Simulation summary

Nb3Mo3SnGe (R3), (02-21) surface / r2SCAN / surface energy: 2.49 J m-2
AlInCu₂SeS₃ (P1) / r2SCAN / lattice thermal conductivity along the most conductive direction at 300 K (BTE, r2SCAN): 5.95 W/(m K)
Ga₂Si₂O₇ (C2/c) / r2SCAN / heat of formation: -2.57 eV atom⁻¹
ordered Mg₀.₅Cd₀.₅Ag (Fm3̄m), (110) face / r2SCAN / surface energy: 0.91 J m-2
Sn₂CaSr₂N₂ (P2₁/m) / r2SCAN / V/N: 24.1 Å^3/atom
In₅Au₃Pr₂ (Cmc2₁) / r2SCAN / heat of formation: -0.65 eV atom⁻¹
Cd₂RhSr (Cmcm), (112) face / r2SCAN / work function Φ: 3.34 eV
Ti₃MgLa₄O₁₂ (P1̄) / r2SCAN / difference in reflectivity between polarization directions at a wavelength of 633 nm: 2 points / average interband ε_2 from 800 to 2500 nm: 3.5 / volume-normalized absorption cross-section of a small spherical particle in water, averaged over λ = 700–1350 nm: 4.2 μm² per μm³ / volume-normalized absorption cross-section of a small spherical particle in water, averaged over λ = 400–700 nm: 2.3 μm² per μm³
LaLiSe₂ (R3̄m) / HSE06 / high-frequency dielectric constant: 5.85 / lowest optical phonon frequency ω_opt(Γ): 103 cm^-1 / maximum zone-center phonon frequency with LO-TO splitting: 290 cm^-1
PdV (P4/mmm) / r2SCAN / crystal density: 9.02 g cm⁻³ / E_hull (compound itself excluded from the hull): 37 meV per atom / E_coh: 4.61 eV atom⁻¹ / density of states at the Fermi level: 1.09 per eV per atom
spinel ZnCr2S4 (Fd-3m) / HSE06 / calculated direct gap E_g^dir: 1.81 eV
spinel nickel germanate / r2SCAN+U, at 300 K with vibrations / vibrationally corrected r²SCAN+U equilibrium volume at 300 K: 10.09 Å^3/atom
SrIrSi3 (I4mm) / r2SCAN / crystal density: 6.63 g cm⁻³ / E_hull (compound itself excluded from the hull): -32 meV per atom / E_coh: 5.23 eV atom⁻¹ / density of states at the Fermi level: 0.35 per eV per atom
chalcopyrite cadmium silicon arsenide, (110) face / r2SCAN+rVV10 / surface energy: 0.76 J m-2
Pa₃B₂C₄ (Immm) / r2SCAN / net spin moment: 0.00 μB per atom
inverse perovskite AlSc₃C / r2SCAN / bulk modulus: 106 GPa
Bi₂PdNiSr (P4/nmm) / r2SCAN+rVV10 (remark: with spin-orbit coupling) / E_hull (compound itself excluded from the hull): 69 meV per atom
cubic sodium selenoantimonate, (110) face / r2SCAN+rVV10 / surface energy: 0.33 J m-2
NaCuSO₄F (C2/c), element: O, hole: whole / HSE06, with a whole hole / O K-edge E_0 (first inflection, HSE06): 531.0 eV / O K-edge first-peak energy (HSE06): 531.33 eV / O 1s photoabsorption cross section at the lowest-energy peak (HSE06): 0.136 Mb / position of the most intense feature in the oxygen K-edge spectrum with the HSE06 hybrid functional: 538.0 eV
Fe₄PrB₄ (P4₂/n), (110) face / r2SCAN / surface energy: 2.07 J m-2
ZnPa₅ (C2/m) / r2SCAN / net spin moment: 0.00 μB per atom
HfNdSbO₆ (P312) / r2SCAN / phononic thermal conductivity κ_ph parallel to the crystallographic a axis at 300 K from the BTE at the r2SCAN level: 7.69 W/(m K) / lattice thermal cond. κ_latt ∥ b (T = 300 K, r2SCAN, Boltzmann eq.): 7.69 W/(m K) / c-axis lattice thermal conductivity at 300 K from the Boltzmann transport equation with r2SCAN: 5.54 W/(m K) / cutoff MFP giving half of the total lattice thermal conductivity at 300 K by the BTE with the r2SCAN meta-GGA: 38.0 nm / isotopically pure average lattice thermal conductivity at 300 K (r2SCAN, BTE): 7.03 W/(m K) / four-phonon contribution to the total scattering rate of heat-carrying phonons at 300 K (BTE, r2SCAN): 4.0 %
sodium gallate (NaGaO₂) (Pna2₁) / HSE06 / optical birefringence at a wavelength of 193 nm based on the HSE06 electronic structure: 0.039 / refractive index n at 193 nm from the HSE06 band structure: 1.83
TlAsO2 (Pbcm) / HSE06 / calculated electronic band gap: 3.22 eV